[r²SCAN-D4//ωB97X-D3(BJ)] reactant-side complex (gas-phase protolysis, Al(C2H5)3 + CH3OH → Al(C2H5)2(CH3O) + C2H6), singlet (remark: not checked against measurements): ΔH(298 K) relative to separated reactants = -84.3 kJ/mol
[r²SCAN] (103)[010] symmetric tilt GB in C11b-structured WSi2: largest interstitial site radius, taken to the nearest atomic centre rather than the atom's surface = 1.75 Å